Relaxed structures from a DFT study of these cases:
- O on C's site with added H near the interface of nitrided SiO2 on the polar faces of 4H-SiC
- O on C's site near the interface of nitrided SiO2 on the polar faces of 4H-SiC

They can include metastable forms and reference structures, such as a clean host or a free molecule. Learned potentials proposed many of the starting structures, and made any amorphous part.

A periodic cell (C82H3N13O63Si122, charge +1, net moment 1 μB), relaxed in HSE06:
283
Lattice="11.0972 0 0 -0.4268 11.089 0 -0.4669 -0.38 26.8402" pbc="T T T"
C 7.996 0.709 0.561
C 2.036 2.072 0.734
C 3.292 7.302 0.716
C 0.208 7.958 0.708
C 10.135 2.949 0.823
C 6.343 6.528 0.773
C 1.22 5.071 0.89
N 8.381 8.797 0.916
N 5.412 9.577 0.897
N 10.55 10.981 0.925
N 5.013 1.388 0.952
N 7.103 3.62 0.999
N 4.2 4.296 1.002
N 9.255 5.836 1.038
N 2.457 10.26 0.97
Si 9.736 1.144 1.327
Si 5.033 7.865 1.306
Si 10.052 9.3 1.319
Si 7.11 10.018 1.275
Si 1.584 0.335 1.378
Si 6.69 1.913 1.367
Si 3.767 2.6 1.383
Si 0.771 3.343 1.444
Si 2.952 5.528 1.448
Si 8.053 7.088 1.425
Si 1.997 8.562 1.354
Si 4.146 10.769 1.384
Si 8.782 4.147 1.454
Si 5.849 4.789 1.458
Si -0.154 6.261 1.491
C 9.69 1.144 3.231
C 5 7.784 3.22
C 10.132 9.25 3.231
C 7.137 10.04 3.204
C 1.585 0.39 3.268
C 6.719 1.867 3.259
C 3.72 2.603 3.278
C 0.753 3.346 3.312
C 8.839 4.099 3.321
C 5.863 4.84 3.324
C 2.889 5.576 3.316
C -0.113 6.299 3.342
C 7.985 7.069 3.3
C 1.998 8.508 3.25
C 4.149 10.745 3.27
Si 6.286 0.152 3.887
Si 3.294 0.882 3.9
Si 0.306 1.617 3.893
Si 8.415 2.364 3.9
Si 5.435 3.1 3.908
Si 2.461 3.841 3.925
Si 10.555 4.572 3.936
Si 7.564 5.34 3.934
Si 4.59 6.074 3.918
Si 1.598 6.798 3.922
Si 9.696 7.55 3.919
Si 6.705 8.309 3.873
Si 3.717 9.017 3.875
Si 0.728 9.75 3.884
Si 8.846 10.497 3.857
C 6.288 0.149 5.787
C 3.299 0.886 5.795
C 0.306 1.621 5.786
C 8.421 2.362 5.794
C 5.441 3.104 5.798
C 2.455 3.847 5.811
C 10.557 4.582 5.817
C 7.565 5.335 5.816
C 4.587 6.074 5.807
C 1.596 6.803 5.814
C 9.696 7.548 5.807
C 6.702 8.293 5.784
C 3.719 9.015 5.784
C 0.735 9.748 5.784
C 8.846 10.49 5.766
Si 1.588 0.386 6.39
Si 9.698 1.121 6.393
Si 6.717 1.871 6.414
Si 3.737 2.613 6.41
Si 0.743 3.348 6.41
Si 8.841 4.096 6.409
Si 5.86 4.833 6.422
Si 2.884 5.575 6.42
Si -0.12 6.317 6.416
Si 7.986 7.06 6.42
Si 5.001 7.794 6.419
Si 2.016 8.526 6.42
Si 10.127 9.268 6.413
Si 7.138 10.009 6.405
Si 4.154 10.743 6.402
C 1.59 0.384 8.271
C 9.699 1.114 8.276
C 6.719 1.874 8.307
C 3.742 2.618 8.292
C 0.744 3.351 8.298
C 8.837 4.102 8.285
C 5.855 4.831 8.314
C 2.885 5.577 8.307
C -0.122 6.323 8.302
C 7.991 7.054 8.318
C 4.998 7.787 8.319
C 2.016 8.53 8.328
C 10.13 9.269 8.316
C 7.138 10.004 8.302
C 4.157 10.744 8.299
Si -0.107 -0.093 8.926
Si 7.996 0.639 8.927
Si 5.011 1.383 8.926
Si 2.044 2.094 8.877
Si 10.099 2.848 8.862
Si 7.141 3.604 8.931
Si 4.152 4.339 8.947
Si 1.171 5.106 8.894
Si 9.278 5.815 8.935
Si 6.282 6.553 8.937
Si 0.304 8.034 8.95
Si 8.42 8.78 8.934
Si 5.432 9.508 8.933
Si 2.446 10.269 8.914
Si 3.293 7.293 8.952
C 2.054 2.082 10.742
C 10.09 2.84 10.713
C -0.098 -0.091 10.837
C 7.997 0.638 10.827
C 5.008 1.383 10.824
C 7.146 3.607 10.827
C 1.172 5.113 10.76
C 9.289 5.812 10.844
C 6.283 6.548 10.833
C 8.425 8.782 10.832
C 5.425 9.493 10.836
C 2.446 10.28 10.816
C 4.15 4.343 10.86
C 3.272 7.293 10.893
C 0.307 8.033 10.895
Si 0.735 3.338 11.138
Si 9.715 1.148 11.428
Si 6.713 1.883 11.431
Si 8.872 4.068 11.434
Si 7.998 7.05 11.432
Si 2.01 8.578 11.372
Si 7.131 10.005 11.442
Si 4.165 10.749 11.433
Si 1.596 0.417 11.48
Si 3.714 2.607 11.452
Si 5.87 4.826 11.473
Si 2.84 5.539 11.505
Si -0.102 6.272 11.507
Si 5.003 7.756 11.465
Si 10.12 9.289 11.464
C 0.733 3.306 12.864
O 2.066 8.9 13.136
C 9.731 1.155 13.328
C 6.689 1.881 13.301
C 7.994 7.051 13.297
C 7.12 9.999 13.331
C 4.157 10.715 13.336
C 3.7 2.586 13.36
C 8.895 4.033 13.354
C 5.904 4.827 13.384
C 2.837 5.43 13.437
C 4.938 7.71 13.374
C 10.143 9.283 13.374
C 1.6 0.415 13.494
C -0.141 6.207 13.461
Si 6.276 0.165 13.939
Si 0.35 1.825 13.89
Si 8.406 2.343 13.92
Si 2.215 3.679 13.877
Si -0.389 4.34 13.891
Si 7.657 5.318 13.92
Si 3.721 9.007 13.861
Si 8.812 10.543 13.943
Si 3.351 0.883 14.003
Si 5.427 3.121 13.988
Si 9.681 7.55 13.964
Si 6.691 8.259 13.956
Si 4.548 5.939 14.055
Si 0.703 9.778 14.051
Si 1.528 6.452 14.27
C 0.731 3.269 15.181
H 6.672 8.249 15.435
O 3.369 8.79 15.41
O 7.918 5.439 15.533
O 3.654 0.947 15.62
O 8.398 2.175 15.555
O 8.554 10.724 15.57
N 6.306 0.407 15.677
N 5.372 3.102 15.744
O 4.56 5.677 15.692
N 9.495 7.73 15.67
N 0.765 9.254 15.713
N 1.621 6.553 16.008
Si 7.929 0.744 16.189
Si 5.065 1.464 16.29
H 0.717 3.231 16.268
Si 2.104 8.236 16.263
Si 8.935 6.295 16.451
Si 5.007 4.491 16.74
Si -0.602 8.704 16.68
O 10.265 5.382 16.778
Si 0.533 6.131 17.291
O 6.106 5.171 17.725
O 8.16 6.805 17.74
O 0.031 7.626 17.719
O 7.912 0.859 17.762
O 3.91 3.916 17.825
O 2.613 8.378 17.763
O 9.897 9.715 17.774
O 4.906 1.515 17.898
Si 6.837 6.357 18.545
Si 3.981 2.571 18.746
O 1.076 5.565 18.712
O 5.901 7.666 18.71
O 0.214 0.703 18.876
O 2.499 1.96 18.915
O 1.981 10.388 19.243
Si 10.016 10.457 19.209
Si 7.61 0.339 19.255
Si 2.431 8.837 19.296
O 5.977 10.341 19.282
Si 1.697 0.728 19.539
Si 5.486 8.852 19.737
O 8.528 10.69 19.705
O 7.422 5.829 19.944
O 1.408 7.819 20.046
O 3.893 8.809 19.963
O 7.452 1.676 20.135
Si 0.642 6.37 20.09
O 4.585 2.765 20.219
O 10.104 6.24 20.163
O -0.378 9.822 20.561
O 8.905 3.877 20.822
Si 8.777 5.505 20.769
O 6.171 8.494 21.142
O 1.478 0.83 21.15
Si 7.91 2.691 21.32
O 1.164 5.685 21.451
Si 5.108 2.61 21.74
O 6.532 3.375 21.846
Si 0.219 10.684 21.828
O 7.622 10.424 22.149
O 5.43 1.081 22.18
O 8.554 6.065 22.253
O 8.63 1.848 22.502
Si 6.614 9.22 22.498
O 10.531 0.097 22.744
O 3.985 3.143 22.755
O 1.246 9.919 22.82
Si 8.972 0.343 22.997
Si 1.283 5.79 23.052
O 5.348 9.829 23.284
O 7.354 8.149 23.403
Si 7.723 6.598 23.507
O 2.339 6.926 23.485
Si 5.287 0.246 23.56
O 1.831 4.376 23.567
O 6.387 5.708 23.698
O -0.103 6.133 23.786
O 3.726 0.213 23.886
Si 3.188 3.671 24.047
Si 2.03 10.367 24.173
O 8.621 0.023 24.561
O 4.584 7.329 24.713
O 6.144 0.881 24.8
O 4.193 4.691 24.795
O 8.626 6.554 24.828
Si 2.99 7.539 24.818
Si 5.286 5.873 24.853
O 2.555 9.067 24.95
O 1.508 0.15 25.139
O 2.66 2.54 25.076
Si 10.108 6.064 25.134
O -0.04 2.189 25.235
O 8.285 2.367 25.371
Si 7.61 0.871 25.52
O 9.965 4.485 25.503
Si 1.434 1.669 25.695
Si 9.74 2.923 25.846
O 6.107 5.878 26.236
O 2.539 6.727 26.157
O -0.305 7.154 26.16
H 0.791 4.7 26.64

A periodic cell (C82H3N13O63Si122), relaxed in HSE06:
283
Lattice="11.0972 0 0 -0.4268 11.089 0 -0.4669 -0.38 26.8402" pbc="T T T"
C 8.006 0.707 0.558
C 2.046 2.069 0.731
C 3.305 7.301 0.709
C 0.221 7.952 0.7
C 10.146 2.946 0.82
C 6.353 6.524 0.768
N 5.026 1.384 0.947
C 1.231 5.067 0.884
N 8.393 8.793 0.912
N 5.425 9.572 0.893
N 10.562 10.976 0.921
N 7.115 3.615 0.996
N 4.213 4.292 0.996
N 9.267 5.83 1.032
N 2.469 10.256 0.964
Si 9.747 1.139 1.327
Si 5.045 7.861 1.307
Si 10.064 9.294 1.319
Si 7.123 10.013 1.276
Si 1.596 0.33 1.379
Si 6.701 1.909 1.37
Si 3.779 2.596 1.382
Si 0.782 3.34 1.444
Si 2.964 5.524 1.443
Si 8.065 7.083 1.423
Si 2.01 8.557 1.353
Si 4.159 10.765 1.385
Si 8.794 4.143 1.456
Si 5.861 4.784 1.457
Si -0.143 6.256 1.489
C 9.703 1.138 3.229
C 5.014 7.779 3.216
C 2.011 8.503 3.245
C 10.146 9.244 3.227
C 7.152 10.035 3.201
C 1.597 0.385 3.265
C 6.732 1.862 3.257
C 3.733 2.597 3.273
C 0.764 3.341 3.308
C 8.853 4.094 3.32
C 5.876 4.834 3.319
C 2.901 5.571 3.308
C -0.1 6.294 3.337
C 8 7.062 3.296
C 4.163 10.739 3.266
Si 6.3 0.146 3.889
Si 3.307 0.876 3.902
Si 0.319 1.612 3.896
Si 8.429 2.358 3.903
Si 5.447 3.094 3.909
Si 2.473 3.834 3.922
Si 10.568 4.569 3.941
Si 7.577 5.335 3.937
Si 4.603 6.068 3.917
Si 1.61 6.793 3.922
Si 9.711 7.545 3.922
Si 6.721 8.304 3.872
Si 3.73 9.011 3.876
Si 0.742 9.744 3.887
Si 8.861 10.491 3.862
C 6.304 0.142 5.785
C 3.312 0.878 5.791
C 0.319 1.615 5.783
C 8.437 2.356 5.793
C 5.454 3.096 5.794
C 2.467 3.837 5.8
C 10.572 4.58 5.82
C 7.578 5.33 5.814
C 4.601 6.066 5.799
C 1.61 6.796 5.808
C 9.713 7.542 5.807
C 6.721 8.287 5.775
C 3.734 9.008 5.778
C 0.749 9.741 5.781
C 8.864 10.48 5.769
Si 1.6 0.378 6.396
Si 9.713 1.113 6.4
Si 6.732 1.864 6.416
Si 3.747 2.605 6.411
Si 0.757 3.341 6.415
Si 8.856 4.091 6.414
Si 5.871 4.826 6.423
Si 2.895 5.564 6.414
Si -0.102 6.316 6.431
Si 8.004 7.055 6.424
Si 5.02 7.788 6.413
Si 2.031 8.518 6.426
Si 10.147 9.258 6.431
Si 7.155 10.001 6.41
Si 4.168 10.735 6.406
C 1.6 0.372 8.268
C 9.713 1.104 8.278
C 6.733 1.869 8.301
C 3.751 2.61 8.288
C 0.756 3.341 8.297
C 8.851 4.098 8.285
C 5.866 4.822 8.308
C 2.895 5.56 8.286
C -0.101 6.327 8.315
C 8.011 7.049 8.313
C 5.025 7.779 8.297
C 2.041 8.519 8.32
C 10.157 9.255 8.333
C 7.157 9.995 8.303
C 4.173 10.738 8.294
Si -0.093 -0.105 8.941
Si 8.008 0.631 8.932
Si 5.022 1.38 8.923
Si 2.054 2.079 8.886
Si 10.111 2.839 8.866
Si 7.152 3.599 8.932
Si 4.159 4.333 8.948
Si 1.185 5.098 8.898
Si 9.297 5.814 8.941
Si 6.302 6.546 8.931
Si 3.321 7.275 8.931
Si 8.443 8.772 8.948
Si 5.445 9.498 8.932
Si 2.46 10.254 8.923
Si 0.352 8.035 9.009
C 2.056 2.062 10.749
C 10.094 2.832 10.713
C -0.092 -0.102 10.849
C 8.001 0.633 10.828
C 5.02 1.399 10.809
C 7.154 3.605 10.823
C 1.18 5.102 10.762
C 9.307 5.811 10.841
C 6.317 6.532 10.818
C 3.346 7.241 10.807
C 8.448 8.774 10.843
C 5.432 9.484 10.829
C 2.472 10.287 10.798
C 4.151 4.334 10.861
C 0.404 8.045 10.973
Si 0.742 3.326 11.142
Si 9.719 1.138 11.435
Si 6.717 1.883 11.432
Si 8.877 4.066 11.43
Si 8.013 7.042 11.436
Si 7.133 9.997 11.447
Si 4.173 10.771 11.418
Si 1.609 0.375 11.49
Si 3.711 2.604 11.455
Si 5.873 4.822 11.47
Si 2.85 5.557 11.485
Si -0.087 6.278 11.52
Si 5.032 7.727 11.454
Si 2.242 8.575 11.527
Si 10.155 9.275 11.507
C 0.72 3.28 12.867
C 9.71 1.152 13.335
C 6.67 1.883 13.302
C 8.866 4.02 13.343
C 7.969 7.04 13.302
C 7.072 10.006 13.331
C 4.148 10.757 13.299
C 3.658 2.608 13.368
C 5.873 4.826 13.385
C 2.767 5.562 13.441
C 4.986 7.697 13.365
C 10.014 9.303 13.414
C 1.589 0.31 13.504
C -0.216 6.152 13.466
Si 3.646 8.98 13.597
O 1.305 8.255 13.762
Si 6.234 0.166 13.933
Si 0.35 1.785 13.891
Si 8.382 2.34 13.915
Si 2.18 3.729 13.883
Si 10.669 4.305 13.886
Si 7.634 5.311 13.915
Si 8.739 10.55 13.944
Si 3.325 0.861 13.996
Si 5.399 3.122 13.982
Si 4.527 5.977 14.046
Si 9.625 7.546 13.975
Si 6.673 8.258 13.957
Si 1.392 6.626 14.193
Si 0.535 9.702 14.194
C 0.704 3.255 15.18
O 3.237 8.889 15.211
H 6.681 8.256 15.438
O 7.933 5.415 15.53
O 3.628 0.951 15.617
O 8.372 2.184 15.555
O 8.514 10.73 15.582
N 6.278 0.415 15.679
N 5.348 3.107 15.743
O 4.534 5.683 15.688
N 9.486 7.729 15.694
N 1.552 6.75 15.923
N 0.631 9.458 15.922
Si 7.895 0.756 16.187
Si 2.051 8.431 16.215
Si 5.036 1.467 16.281
H 0.685 3.226 16.267
Si 8.96 6.268 16.437
Si 4.989 4.498 16.726
O 10.321 5.394 16.74
Si 10.401 8.735 16.769
Si 0.552 6.22 17.235
O 6.091 5.173 17.72
O 2.638 8.487 17.701
O 7.902 0.875 17.765
O 3.897 3.931 17.826
O 8.206 6.73 17.755
O -0.019 7.649 17.78
O 4.883 1.521 17.896
O 9.665 9.63 17.895
Si 6.86 6.335 18.534
O 1.127 5.616 18.641
Si 3.968 2.584 18.739
O 5.974 7.678 18.694
O 0.264 0.611 18.788
O 2.484 1.98 18.921
Si 9.98 10.464 19.238
Si 7.612 0.405 19.27
Si 2.478 8.858 19.261
O 6.041 10.342 19.311
O 2.061 10.414 19.32
Si 1.704 0.723 19.523
Si 5.537 8.846 19.726
O 8.999 -0.176 19.815
O 7.426 5.811 19.946
O 3.943 8.782 19.916
Si 0.673 6.391 20.032
O 1.453 7.837 20.005
O 7.372 1.753 20.12
O 10.133 6.224 20.142
O 4.575 2.781 20.215
O -0.396 9.814 20.574
Si 8.796 5.518 20.76
O 8.91 3.889 20.856
O 1.413 0.862 21.124
O 6.183 8.473 21.149
Si 7.887 2.717 21.326
O 1.19 5.716 21.411
Si 5.103 2.62 21.731
Si 0.203 10.699 21.822
O 6.516 3.403 21.87
O 5.436 1.092 22.173
O 8.567 6.115 22.233
O 7.615 10.406 22.161
O 8.601 1.838 22.485
Si 6.602 9.21 22.506
O 3.973 3.132 22.748
O 10.522 0.1 22.755
O 1.253 9.95 22.803
Si 8.961 0.341 22.991
Si 1.292 5.805 23.014
O 5.33 9.834 23.271
O 7.328 8.149 23.435
O 1.834 4.389 23.534
Si 7.731 6.604 23.502
O 2.343 6.937 23.471
Si 5.29 0.257 23.551
O 6.405 5.699 23.695
O -0.094 6.135 23.762
O 3.729 0.236 23.881
Si 3.182 3.679 24.034
Si 2.037 10.381 24.161
O 8.621 0.027 24.559
O 4.593 7.328 24.688
O 6.15 0.883 24.794
O 4.194 4.696 24.777
Si 5.294 5.872 24.842
O 8.643 6.552 24.815
Si 3 7.545 24.803
O 2.57 9.077 24.925
O 1.517 0.154 25.136
O 2.648 2.558 25.07
Si 10.127 6.062 25.119
O -0.039 2.182 25.233
O 8.289 2.371 25.368
Si 7.615 0.874 25.521
O 9.982 4.483 25.489
Si 1.437 1.672 25.695
Si 9.747 2.923 25.845
O 2.555 6.739 26.145
O -0.289 7.149 26.148
O 6.108 5.879 26.228
H 0.801 4.694 26.635

A periodic cell (C82H4N13O63Si122, charge -1), relaxed in r2SCAN:
284
Lattice="11.0972 0 0 -0.4268 11.089 0 -0.4669 -0.38 26.8402" pbc="T T T"
C 7.995 0.708 0.536
C 2.034 2.068 0.712
C 3.295 7.296 0.7
C 0.215 7.96 0.697
C 10.137 2.948 0.793
C 6.35 6.523 0.759
N 5.018 1.385 0.915
C 1.225 5.068 0.857
N 8.389 8.793 0.882
N 5.419 9.572 0.86
N 2.462 10.258 0.937
N 10.555 10.978 0.893
N 7.107 3.617 0.966
N 4.206 4.293 0.966
N 9.264 5.833 1.002
Si 9.739 1.142 1.304
Si 6.694 1.911 1.347
Si 5.04 7.86 1.282
Si 2.005 8.56 1.336
Si 10.057 9.298 1.302
Si 7.117 10.014 1.251
Si 1.588 0.332 1.36
Si 3.77 2.596 1.357
Si 0.773 3.342 1.422
Si 8.788 4.144 1.432
Si 5.855 4.784 1.438
Si 2.956 5.521 1.425
Si 8.062 7.084 1.403
Si 4.153 10.765 1.358
Si -0.145 6.259 1.47
C 1.593 0.385 3.244
C 9.698 1.14 3.205
C 6.727 1.864 3.234
C 3.729 2.598 3.249
C 5.011 7.779 3.193
C 2.008 8.504 3.227
C 10.141 9.247 3.209
C 7.147 10.035 3.177
C 4.16 10.74 3.24
C 0.759 3.343 3.284
C 8.847 4.096 3.295
C 5.872 4.834 3.298
C 2.898 5.569 3.288
C -0.103 6.294 3.315
C 7.998 7.063 3.274
Si 8.855 10.494 3.846
Si 6.297 0.147 3.871
Si 3.304 0.876 3.885
Si 0.314 1.613 3.879
Si 8.425 2.36 3.887
Si 5.443 3.095 3.895
Si 2.469 3.833 3.907
Si 10.563 4.569 3.923
Si 7.574 5.336 3.922
Si 4.6 6.068 3.902
Si 1.607 6.792 3.906
Si 9.708 7.545 3.908
Si 6.719 8.304 3.857
Si 3.728 9.012 3.859
Si 0.738 9.746 3.873
C 8.861 10.485 5.749
C 6.305 0.144 5.764
C 3.312 0.879 5.772
C 0.318 1.616 5.763
C 8.435 2.358 5.777
C 5.453 3.098 5.779
C 2.467 3.836 5.783
C 10.569 4.578 5.798
C 7.578 5.331 5.799
C 4.6 6.067 5.784
C 1.609 6.794 5.789
C 9.713 7.543 5.791
C 6.721 8.287 5.759
C 3.736 9.009 5.759
C 0.748 9.742 5.764
Si 1.599 0.382 6.385
Si 9.713 1.115 6.394
Si 6.731 1.865 6.409
Si 3.748 2.605 6.405
Si 0.756 3.342 6.404
Si 8.855 4.091 6.408
Si 5.872 4.828 6.418
Si 2.895 5.562 6.407
Si -0.104 6.311 6.417
Si 8.004 7.056 6.42
Si 5.022 7.789 6.405
Si 2.031 8.517 6.41
Si 10.143 9.263 6.416
Si 7.155 10.002 6.401
Si 4.172 10.737 6.392
C 1.602 0.38 8.251
C 9.717 1.107 8.268
C 6.735 1.869 8.292
C 3.756 2.61 8.277
C 0.758 3.344 8.277
C 8.853 4.097 8.276
C 5.871 4.825 8.302
C 2.898 5.558 8.277
C -0.102 6.317 8.294
C 8.014 7.051 8.308
C 5.029 7.78 8.287
C 2.039 8.518 8.299
C 10.153 9.262 8.309
C 7.16 9.995 8.289
C 4.181 10.738 8.272
Si -0.088 -0.103 8.945
Si 8.011 0.631 8.93
Si 5.025 1.376 8.924
Si 2.055 2.088 8.883
Si 10.119 2.842 8.868
Si 7.157 3.598 8.933
Si 4.165 4.333 8.947
Si 1.188 5.094 8.902
Si 9.299 5.812 8.944
Si 6.308 6.549 8.938
Si 3.328 7.27 8.921
Si 5.452 9.501 8.932
Si 2.467 10.265 8.895
Si 0.33 8.029 8.966
Si 8.447 8.778 8.955
C 2.065 2.073 10.735
C 10.105 2.837 10.708
C -0.078 -0.097 10.847
C 8.006 0.632 10.815
C 5.021 1.381 10.812
C 7.16 3.603 10.822
C 1.186 5.093 10.765
C 9.312 5.809 10.844
C 6.32 6.543 10.827
C 3.332 7.253 10.803
C 8.461 8.783 10.847
C 5.448 9.487 10.828
C 2.474 10.275 10.754
C 4.163 4.338 10.855
C 0.356 8.027 10.899
Si 0.747 3.316 11.183
Si 2.104 8.553 11.33
Si 9.722 1.145 11.442
Si 6.724 1.876 11.437
Si 8.889 4.063 11.443
Si 4.172 10.742 11.433
Si 1.633 0.385 11.501
Si 3.719 2.603 11.455
Si 5.884 4.826 11.475
Si 2.853 5.551 11.504
Si -0.076 6.27 11.529
Si 8.031 7.053 11.454
Si 5.029 7.745 11.464
Si 10.175 9.285 11.542
Si 7.155 10.002 11.468
C 0.719 3.263 12.904
O 2.419 8.737 12.908
C 9.698 1.172 13.308
C 6.684 1.889 13.303
C 8.025 7.052 13.319
C 7.125 10.016 13.348
C 4.18 10.735 13.333
C 1.657 0.425 13.426
C 3.705 2.605 13.358
C 8.883 4.029 13.357
C 5.903 4.834 13.386
C 5.008 7.712 13.378
C 10.129 9.294 13.431
C 2.818 5.491 13.457
C -0.161 6.17 13.473
Si 3.751 9.002 13.815
Si 6.272 0.169 13.938
Si 8.4 2.339 13.914
Si 2.203 3.678 13.891
Si -0.4 4.305 13.898
Si 7.659 5.323 13.924
Si 3.344 0.876 13.971
Si 0.341 1.723 14.001
Si 5.421 3.13 13.979
Si 9.712 7.572 13.995
Si 6.726 8.268 13.963
Si 8.838 10.563 14.015
Si 4.554 5.972 14.054
Si 1.457 6.451 14.329
H 1.511 7.891 14.294
Si 0.217 10.354 14.576
C 0.741 3.276 15.222
H 6.706 8.249 15.445
O 3.34 8.768 15.369
O 3.6 0.961 15.612
O 8.365 2.179 15.56
O 7.894 5.409 15.552
O 8.408 10.685 15.629
N 6.25 0.425 15.685
N 5.34 3.112 15.747
O 4.572 5.709 15.704
N 9.523 7.678 15.723
N 0.71 9.32 15.963
N 1.58 6.489 16.074
Si 7.863 0.762 16.203
Si 2.058 8.223 16.215
Si 5.009 1.47 16.274
H 0.742 3.275 16.312
Si 8.932 6.246 16.466
Si 4.974 4.497 16.731
O 10.234 5.31 16.843
Si 10.458 8.648 16.81
Si 0.51 6.071 17.334
O 2.621 8.296 17.74
O 7.857 0.907 17.785
O 3.854 3.923 17.812
O 6.063 5.144 17.766
O 8.152 6.752 17.763
O -0.031 7.537 17.843
O 4.866 1.518 17.897
O 9.7 9.576 17.901
Si 6.814 6.34 18.546
Si 3.932 2.575 18.723
O 5.899 7.669 18.7
O 0.196 0.615 18.838
O 1.063 5.491 18.759
O 2.459 1.937 18.907
O 1.974 10.341 19.22
Si 9.945 10.425 19.242
Si 7.567 0.387 19.27
Si 2.432 8.786 19.251
O 5.972 10.345 19.312
Si 1.678 0.673 19.495
Si 5.475 8.845 19.729
O 8.938 -0.255 19.796
O 7.378 5.84 19.976
O 3.885 8.796 19.959
Si 0.628 6.356 20.087
O 1.424 7.791 20.069
O 7.344 1.722 20.152
O 4.534 2.787 20.206
O 10.084 6.243 20.19
O -0.438 9.775 20.589
Si 8.748 5.521 20.776
O 8.864 3.889 20.853
O 1.457 0.785 21.117
O 6.159 8.469 21.142
Si 7.851 2.712 21.335
O 1.143 5.655 21.456
Si 5.058 2.622 21.721
Si 0.19 10.66 21.817
O 6.476 3.397 21.88
O 5.385 1.088 22.159
O 7.586 10.414 22.163
O 8.54 6.09 22.265
O 8.58 1.846 22.502
Si 6.574 9.21 22.497
O 10.513 0.111 22.737
O 3.922 3.145 22.736
O 1.214 9.896 22.822
Si 8.949 0.343 22.985
Si 1.258 5.798 23.046
O 5.294 9.825 23.264
O 7.298 8.153 23.438
Si 5.254 0.252 23.538
Si 7.697 6.604 23.515
O 2.332 6.93 23.463
O 1.785 4.391 23.619
O 6.368 5.694 23.679
O -0.133 6.169 23.762
O 3.692 0.227 23.875
Si 3.154 3.671 24.046
Si 2.009 10.358 24.163
O 8.617 0.021 24.558
O 4.579 7.323 24.706
O 6.13 0.882 24.773
O 4.177 4.68 24.788
Si 5.273 5.86 24.841
O 8.598 6.556 24.84
Si 2.983 7.535 24.801
O 2.562 9.068 24.94
O 1.481 0.132 25.133
O 2.648 2.522 25.066
Si 10.09 6.07 25.118
O -0.054 2.177 25.204
O 8.267 2.374 25.345
Si 7.597 0.872 25.504
O 9.962 4.48 25.457
Si 1.416 1.656 25.683
Si 9.73 2.92 25.818
O 2.519 6.71 26.126
O -0.301 7.161 26.128
O 6.121 5.859 26.209
H 0.8 4.698 26.607
